First-principles data

- intermetallic Hf5Al3 [P63/mcm, hexagonal]: r2SCAN meta-GGA Fermi velocity (RMS average) 2.33 10⁵ m/s, intraband plasma frequency for a-axis polarisation 2.31 eV, plasma frequency for light polarized along b 2.31 eV, plasma frequency along the c axis 2.63 eV
- intermetallic TaW7 [P4/mmm, tetragonal]: r2SCAN meta-GGA elongation of the equilibrium morphology 1.01, Wulff shape flatness 1, surface energy weighted by Wulff facet area fractions 3.62 J m-2, ΔE_f (5 nm particle) 0.400 eV per atom, Wadell sphericity of the Wulff polyhedron 0.96
- yttrium palladium silicide (YPd2Si) [Pnma, orthorhombic]: r2SCAN meta-GGA ΔE_f -1.00 eV per atom
- LiNiSnO4 [Imma]: r²SCAN+U shear modulus 65 GPa, tensile modulus 163 GPa